## CHNH2(ads) → NH2(ads) + CH(ads) on C54-phase TiSi2(111) with Si termination
rev-vdW-DF2 results
remark: this method missed its lab check
reaction barrier measured from the adsorbed reactant: 1.07 eV

## splitting of adsorbed SiH2Br2 into adsorbed SiH2Br and one bromine adatom on the silicon-terminated (10-11) plane of hexagonal MoSi2
optB88-vdW//rev-vdW-DF2 results
remark: the same calculation in rev-vdW-DF2 missed its lab check; the saddle is mainly another motion than the bond's breaking; further bonds break past the saddle
reaction barrier measured from the adsorbed reactant: 0.28 eV
apparent activation barrier, referenced to the gas-phase reactant: -0.31 eV

## surface reaction BHN(C(CH3)(NCH3))(CH3)(ads) → Me-amd(ads) + BH(ads) on Ni(111), Me-amd: N,N'-dimethylacetamidinate
RPBE//rev-vdW-DF2 results
reaction barrier measured from the adsorbed reactant: 1.09 eV

## Mo(NH)Br3* → Mo(NH)Br2* + Br* on the Mo/N-terminated β-Mo2N(001) surface
optB88-vdW//rev-vdW-DF2 results
remark: the same calculation in rev-vdW-DF2 missed its lab check; the program warned about an electronic state
reaction barrier measured from the adsorbed reactant: 0.24 eV

## CHNH* → HCN* + H* step on the Si-terminated IrSi(011) slab (axes b < a < c)
rev-vdW-DF2 results
remark: this method missed its lab check
reaction barrier measured from the adsorbed reactant: 1.65 eV

## (CH3)2NNH2* → CH3N(CH3)NH* + H* on N/Ti-terminated TiN(100)
rev-vdW-DF2 results
remark: this method missed its lab check
reaction barrier measured from the adsorbed reactant: 0.70 eV
apparent activation barrier, referenced to the gas-phase reactant: -0.45 eV

## the reaction SiCl* → Cl* + Si* on Co/Si-terminated CoSi(100)
RPBE//rev-vdW-DF2 results
reaction barrier measured from the adsorbed reactant: 0.09 eV

## the reaction SiN* → N* + Si* on Ru(10-15)
RPBE//rev-vdW-DF2 results
reaction barrier measured from the adsorbed reactant: 0.76 eV

## dissociation step *COOH → *CO + *OH on the (0001) facet of Co
optB88-vdW//rev-vdW-DF2 results
remark: the same calculation in rev-vdW-DF2 missed its lab check; the saddle is mainly another motion than the bond's breaking
reaction barrier measured from the adsorbed reactant: 0.33 eV

## bond scission of adsorbed CH2NCH that gives CH2NC* and H* on copper (111)
RPBE//rev-vdW-DF2 results
reaction barrier measured from the adsorbed reactant: 0.75 eV

## SiCl2N(CH3)2* → SiClN(CH3)2* + Cl* step on the Si-terminated PtSi(011) slab (axes b < a < c)
r2SCAN+rVV10//rev-vdW-DF2 results
remark: the same calculation in rev-vdW-DF2 missed its lab check
reaction barrier measured from the adsorbed reactant: 0.65 eV

## bond scission of adsorbed CH2CHCHCH2 that gives CH2CHCCH2* and H* on rhodium (111)
RPBE//rev-vdW-DF2 results
reaction barrier measured from the adsorbed reactant: 0.58 eV
apparent activation barrier, referenced to the gas-phase reactant: -0.41 eV

## surface reaction CH2CHC(a) → CHCHC(a) + H(a) on the Si termination of HfSi(210) (unit cell axes b < c < a)
rev-vdW-DF2 results
remark: this method missed its lab check
reaction barrier measured from the adsorbed reactant: 1.02 eV

## surface reaction Al(N(CH3)2)(CH3)2(ads) → Al(CH3)2(ads) + N(CH3)2(ads) on Al3Sc(111), Al/Sc-terminated
RPBE//rev-vdW-DF2 results
reaction barrier measured from the adsorbed reactant: 0.70 eV
apparent activation barrier, referenced to the gas-phase reactant: 0.30 eV

## SiClF2(a) → SiF2(a) + Cl(a) on the Si-terminated (10-12) face of NbSi2
optB88-vdW//rev-vdW-DF2 results
remark: the same calculation in rev-vdW-DF2 missed its lab check
reaction barrier measured from the adsorbed reactant: 0.18 eV

## CH3CH2OH* dissociation to CH3CHOH* + H* on CH2CHCHCH2/Mo(110) with 1.8 CH2CHCHCH2 species/nm², periodic surface cell of 1.12 square nanometres
optB88-vdW//rev-vdW-DF2 results
remark: the same calculation in rev-vdW-DF2 missed its lab check on clean surfaces' barriers
reaction barrier measured from the adsorbed reactant: 0.76 eV
activation energy of the reverse reaction from the separately adsorbed products: 1.11 eV
ΔΔE_TS (covered − clean, each vs. gas phase): 0.08 eV

## CHNH* → CH* + NH* on Si-terminated CoSi2(111)
optB88-vdW//rev-vdW-DF2 results
remark: the same calculation in rev-vdW-DF2 missed its lab check
reaction barrier measured from the adsorbed reactant: 1.38 eV

## the reaction SiCl2I2* → SiCl2I* + I* on Si-terminated tetragonal WSi2(112)
rev-vdW-DF2 results
remark: this method missed its lab check; an adsorbate has partly split
reaction barrier measured from the adsorbed reactant: 0.07 eV

## reaction SiN* → N* + Si* on Si-terminated MnP-type RhSi(011) (axes b < a < c)
rev-vdW-DF2 results
remark: this method missed its lab check
reaction barrier measured from the adsorbed reactant: 1.26 eV

## SiClI3(ads) → SiClI2(ads) + I(ads) on Ni-terminated δ-Ni2Si(100) (axes b < a < c)
r2SCAN+rVV10//rev-vdW-DF2 results
remark: the same calculation in rev-vdW-DF2 missed its lab check; the saddle has no imaginary mode on a rigid slab; the barrier may be too low, as DFT didn't follow the whole path; the saddle is mainly another motion than the bond's breaking
reaction barrier measured from the adsorbed reactant: 0.11 eV
apparent activation barrier, referenced to the gas-phase reactant: -1.96 eV

## the reaction HCO* → CO* + H* on Si-terminated TaSi2(10-12)
RPBE//rev-vdW-DF2 results
remark: the surface itself rearranges
reaction barrier measured from the adsorbed reactant: 0.82 eV

## decomposition of Al(CH3CH(CH2)CH3)2Cl* to Al(CH3CH(CH2)CH3)Cl* and CH3CH(CH2)CH3* on the Al/Ir-terminated (110) surface of IrAl
optB88-vdW//rev-vdW-DF2 results
remark: the same calculation in rev-vdW-DF2 missed its lab check; an adsorbate has partly split
reaction barrier measured from the adsorbed reactant: 0.58 eV

## the reaction MoOI* → MoI* + O* on Si-terminated Mo3Si(110)
optB88-vdW//rev-vdW-DF2 results
remark: the same calculation in rev-vdW-DF2 missed its lab check
reaction barrier measured from the adsorbed reactant: 0.96 eV

## reaction Ta((CH3)3CNH)(NH3)* → Ta((CH3)3CNH)(NH2)* + H* on N-terminated ε-TaN(10-11)
rev-vdW-DF2 results
remark: this method missed its lab check; the barrier may be too low, as DFT didn't follow the whole path
reaction barrier measured from the adsorbed reactant: 0.50 eV